Crystal, Case, Functional, Remark, "Forward-switching intrinsic Ec, from the steepest gradient of the energy–polarization path [MV/cm]", "Ec (intrinsic, max. path slope, backward) [MV/cm]"
polar orthorhombic (Pca21) Hf0.5Zr0.5O2 with Mg on 6.25% of the cation sites and compensating vacancies on 3.12% of the O sites, "(001) film at 0% biaxial strain, one quasi-random Hf15Zr15Mg2O62 cell, uniform polarization reversal through the tetragonal structure", GGA-PBEsol, the same calculation in r2SCAN+rVV10 missed its lab check; the tetragonal structure is distorted; real films switch at far lower fields, 11.2, 8.5